Calculated properties

compound, symmetry, method, result
WMo4Cr, No. 123, r2SCAN, average Bader volume of W 16.3 Å^3; average Bader volume of Mo 15.6 Å^3; average Bader volume of Cr 11.9 Å^3
MgHfZr4, P21/m, r2SCAN, average Bader volume of Mg 8.0 Å^3; average Bader volume of Hf 30.2 Å^3; average Bader volume of Zr 25.1 Å^3
AgCoO3, P-1, r2SCAN+U, average Bader volume of Ag 13.3 Å^3; average Bader volume of Co 7.2 Å^3; average Bader volume of O 10.8 Å^3
Li2HgZnF6, R3, r2SCAN, average Bader volume of Li 2.9 Å^3; average Bader volume of Hg 17.4 Å^3; average Bader volume of Zn 9.0 Å^3; average Bader volume of F 13.1 Å^3
SrAg3In, No. 8, r2SCAN, average Bader volume of Sr 20.6 Å^3; average Bader volume of Ag 24.8 Å^3; average Bader volume of In 26.9 Å^3
SbCNS3F6, No. 2, r2SCAN+rVV10, average Bader volume of Sb 8.2 Å^3; average Bader volume of C 7.2 Å^3; average Bader volume of N 14.2 Å^3; average Bader volume of S 20.7 Å^3; average Bader volume of F 15.3 Å^3
UIr2Zn20, No. 227, r2SCAN, average Bader volume of U 21.4 Å^3; average Bader volume of Ir 19.8 Å^3; average Bader volume of Zn 14.5 Å^3
Bi2CoPdO6, No. 14, r2SCAN+U, average Bader volume of Bi 16.7 Å^3; average Bader volume of Co 8.9 Å^3; average Bader volume of Pd 10.9 Å^3; average Bader volume of O 11.7 Å^3
ordered Cs0.5Rb0.5CaSb, No. 99, r2SCAN+rVV10, average Bader volume of Cs 44.4 Å^3; average Bader volume of Rb 34.7 Å^3; average Bader volume of Ca 16.8 Å^3; average Bader volume of Sb 67.2 Å^3
ordered W0.875Mo0.125Se2, No. 187, r2SCAN+rVV10, average Bader volume of W 14.2 Å^3; average Bader volume of Mo 13.7 Å^3; average Bader volume of Se 23.9 Å^3
P, No. 38, r2SCAN+rVV10, average Bader volume of P 21.4 Å^3
Cs2MnInCl6, No. 166, r2SCAN+U+rVV10, average Bader volume of Cs 38.0 Å^3; average Bader volume of Mn 11.5 Å^3; average Bader volume of In 19.8 Å^3; average Bader volume of Cl 31.1 Å^3
UIrGe, No. 62, r2SCAN, average Bader volume of U 19.3 Å^3; average Bader volume of Ir 22.0 Å^3; average Bader volume of Ge 15.8 Å^3
Ir3Zn8, No. 12, r2SCAN, average Bader volume of Ir 19.4 Å^3; average Bader volume of Zn 11.4 Å^3
ordered W0.75Mo0.25S2, No. 187, r2SCAN+rVV10, average Bader volume of W 12.7 Å^3; average Bader volume of Mo 12.4 Å^3; average Bader volume of S 20.9 Å^3
Cs2BeI5, No. 8, r2SCAN+rVV10, average Bader volume of Cs 40.1 Å^3; average Bader volume of Be 2.7 Å^3; average Bader volume of I 51.2 Å^3
K3LuV2O8, No. 164, r2SCAN, average Bader volume of K 19.3 Å^3; average Bader volume of Lu 11.8 Å^3; average Bader volume of V 7.5 Å^3; average Bader volume of O 17.3 Å^3
Zr4CuO2, No. 63, r2SCAN, average Bader volume of Zr 15.8 Å^3; average Bader volume of Cu 21.4 Å^3; average Bader volume of O 10.8 Å^3
Sc2Cu2Al, No. 127, r2SCAN, average Bader volume of Sc 11.3 Å^3; average Bader volume of Cu 20.9 Å^3; average Bader volume of Al 20.4 Å^3
Rb2Na2CdP2, No. 166, r2SCAN+rVV10, average Bader volume of Rb 30.8 Å^3; average Bader volume of Na 12.8 Å^3; average Bader volume of Cd 42.6 Å^3; average Bader volume of P 48.7 Å^3
NbCrFe, Imma, r2SCAN, average Bader volume of Nb 15.0 Å^3; average Bader volume of Cr 12.6 Å^3; average Bader volume of Fe 13.5 Å^3
Rb3SbH2, No. 2, r2SCAN+rVV10, average Bader volume of Rb 32.2 Å^3; average Bader volume of Sb 61.5 Å^3; average Bader volume of H 16.5 Å^3
Rb3NaCe3Se8, R-3m, r2SCAN+rVV10, average Bader volume of Rb 29.7 Å^3; average Bader volume of Na 9.6 Å^3; average Bader volume of Ce 19.8 Å^3; average Bader volume of Se 40.5 Å^3
SnAtBr, No. 62, r2SCAN+rVV10, average Bader volume of Sn 26.0 Å^3; average Bader volume of At 47.1 Å^3; average Bader volume of Br 33.2 Å^3
MnInIBr2, No. 11, r2SCAN+U+rVV10, average Bader volume of Mn 14.8 Å^3; average Bader volume of In 32.2 Å^3; average Bader volume of I 46.9 Å^3; average Bader volume of Br 38.2 Å^3
RbTl2CeI8, No. 2, r2SCAN+rVV10, average Bader volume of Rb 32.2 Å^3; average Bader volume of Tl 31.8 Å^3; average Bader volume of Ce 20.6 Å^3; average Bader volume of I 47.7 Å^3
NaAuTe, P63/mmc, r2SCAN+rVV10, average Bader volume of Na 9.9 Å^3; average Bader volume of Au 30.5 Å^3; average Bader volume of Te 36.7 Å^3
Ti2IrZn5, No. 55, r2SCAN, average Bader volume of Ti 10.3 Å^3; average Bader volume of Ir 21.9 Å^3; average Bader volume of Zn 14.7 Å^3
Ti6PdSe2, P-62m, r2SCAN, average Bader volume of Ti 12.5 Å^3; average Bader volume of Pd 24.4 Å^3; average Bader volume of Se 23.2 Å^3
CaIrIn3, No. 62, r2SCAN, average Bader volume of Ca 15.6 Å^3; average Bader volume of Ir 26.0 Å^3; average Bader volume of In 25.3 Å^3
PdCuAu6, No. 123, r2SCAN, average Bader volume of Pd 15.3 Å^3; average Bader volume of Cu 11.4 Å^3; average Bader volume of Au 17.5 Å^3
In2(BF4)F, Cm, r2SCAN+rVV10, average Bader volume of In 24.6 Å^3; average Bader volume of B 1.0 Å^3; average Bader volume of F 15.8 Å^3